When a surface W atom (bonded to H and 10 W, and to C of the adsorbate; level with the adsorbate-free surface's top heavy atom) beside intact adsorbed Hf(NEtMe)4 on pristine W(110) (adsorption density 0.67 nm⁻²) is calculated with r2SCAN ΔSCF on r2SCAN+rVV10 geometries (remark: its lab check passed, but had no case like this), the W 4f7/2 core-level binding energy relative to E_F (calibrated against one experimental peak) is 31.16 eV, the E_B(W 4f7/2) − E_B(substrate W 4f7/2) is -0.23 eV, the initial-state contribution to the W 4f7/2 core-level shift relative to the substrate peak is -0.07 eV and the W 4f7/2 XPS shift due to final-state effects, measured from the substrate's own peak is -0.16 eV.

We ran PBEsol ΔSCF on r2SCAN+rVV10 geometries on a W atom (in Cl4W; bonded to 4 Cl, and to 5 Co of the surface) of reacted WCl6 (split into Cl4W (on Co) and 2 × Cl (on Co)) on pristine Co(0001) (adsorption density 1.19 nm⁻²) (remark: its lab check passed, but had no case like this; its calibration, in a metal, may not carry over; other products may be lower; about the mean of a spin-split line; less sure for a transition metal in a compound) and found that its W 4f7/2 core-level binding energy relative to E_F (calibrated against one experimental peak) is 32.09 eV.

We ran LAK ΔSCF on r2SCAN geometries on a W atom (bonded to 10 W at 2.64 to 3.15 Å and 1 Hf at 3.18 Å; 3.8 Å from the defect's centre; in the electrode's outer plane) at C on O's site (1.4 Å outside the electrode's outer plane) in a stack of W(110)/monoclinic HfO2(010)/W(110) stack (remark: atoms' shifts narrowly missed their lab check; one small model of the interface; atoms move off their sites) and found that its W 4f7/2 BE (vs. E_F, calibrated to one measured line) is 30.56 eV and its W 4f core-level shift relative to the mean binding energy inside the defect-free electrode is -0.51 eV.

We ran PBEsol ΔSCF on r2SCAN geometries on a W atom (bonded to 1 O at 2.10 Å and 8 W at 2.62 to 3.15 Å; in the electrode's outer plane) in a stack of Al2O3 (amorphous) between the (110) faces of two tungsten electrodes (remark: atoms' shifts narrowly missed their lab check; one small model of the interface; the stack has a lower, rebuilt form) and found that its W 4f7/2 BE (vs. E_F, calibrated to one measured line) is 30.92 eV, its ΔBE (W 4f, vs. electrode-interior mean) is -0.22 eV, its W 4f XPS shift (initial-state part, referenced to the average peak position inside the electrode) is -0.14 eV and its final-state term of ΔE_B(W 4f) relative to the mean E_B in the electrode interior is -0.08 eV.

We ran r2SCAN ΔSCF on r2SCAN+rVV10 geometries on a W atom (in F4W; bonded to 4 F, and to Al of the surface) of the adsorbed product of the step WF5* → WF4* + F* (earlier: WF6 dissociates at its bond to F) on pristine Al(111) (adsorption density 0.91 nm⁻²) (remark: its lab check passed, but had no case like this; not fully relaxed in its magnetic state; may be in another magnetic state; its calibration, in a metal, may not carry over; the product may have lower forms; less sure for a transition metal in a compound) and found that its W 4f7/2 core-level binding energy relative to E_F (calibrated against one experimental peak) is 31.90 eV.

We ran r2SCAN ΔSCF on r2SCAN+rVV10 geometries on a W atom (bonded to O and 4 Cl, and to N of the surface) of intact adsorbed WOCl4 on bare, unpassivated (100) TiN (adsorption density 0.86 nm⁻²) (remark: its lab check passed, but had no case like this; its calibration, in a metal, may not carry over; less sure for a transition metal in a compound) and found that its W 4f7/2 core-level binding energy relative to E_F (calibrated against one experimental peak) is 32.98 eV.

We ran HSE06 ΔSCF on r2SCAN+rVV10 geometries on a W atom (in Cl4W; bonded to 4 Cl, and to O of the surface) of the adsorbed product of the step O-H* + WCl5 → O-WCl4* + HCl on hydroxyl-covered (0001) face of alpha-Al2O3 bearing 15.3 bridged OH groups per square nanometre (adsorption density 0.73 nm⁻²) (remark: its lab check passed, but had no case like this; its calibration, in a metal, may not carry over; the product may have lower forms; less sure, as electrons probably drifted into a level that the hole pulls down; about the mean of a spin-split line; less sure for a transition metal in a compound) and found that its W 4f7/2 binding energy (referenced to the vacuum level of the adsorbate-free surface, calibrated to one measured line) is 39.46 eV.

We ran PBEsol ΔSCF on r2SCAN+rVV10 geometries on a W atom (in a molecule with no bond to the surface; bonded to 4 N) of intact adsorbed W(NtBu)2(NMe2)2 on β-Si3N4(0001) (6.0 NH2/nm², 6.0 NH/nm²) (adsorption density 0.67 nm⁻²) (remark: its lab check passed, but had no case like this; its calibration, in a metal, may not carry over; less sure for a transition metal in a compound) and found that its W 4f7/2 binding energy (referenced to the vacuum level of the adsorbate-free surface, calibrated to one measured line) is 37.20 eV.